Calculated properties

GAM predicts that a neutral Pd vacancy (next to 3 Ag, 6 Pd and 5 Sc) in Sc3Pd4Ag (R-3m) (32-atom cell) has a density of states within about 0.4 eV of the Fermi level of 0.680 states/eV per atom.